Computed values

α-cristobalite SiO₂(101) surface with 4.9 single silanol groups/nm², reaction Zr-O-H* + SiH3(NiPr2) → Zr-O-SiH3* + HNiPr2 (next cycle's ligand exchange; following O-H* + ZrCl4 → O-ZrCl3* + HCl and then O-ZrCl3* + H2O → O-ZrCl2(OH)* + HCl and then O-ZrCl2(OH)* + H2O → O-ZrCl(OH)2* + HCl and then O-ZrCl(OH)2* + H2O → O-Zr(OH)3* + HCl; the grafted Zr is bonded to one O and one OH of the surface), 1.63 nm² cell / transition-state theory on rev-vdW-DF2//r2SCAN+rVV10 (remark: r2SCAN+rVV10 missed its lab check on barriers; a higher saddle may lie on the way; the products lie above the transition state) / base-10 logarithm of the rate constant (in s⁻¹) for surmounting the barrier from an intermediate at 100 °C 7.3 / base-10 logarithm of the rate constant (in s⁻¹) for surmounting the barrier from an intermediate at 200 °C 8.2 / base-10 logarithm of the rate constant (in s⁻¹) for surmounting the barrier from an intermediate at 300 °C 8.7 / base-10 logarithm of the rate constant (in s⁻¹) for surmounting the barrier from an intermediate at 400 °C 9.1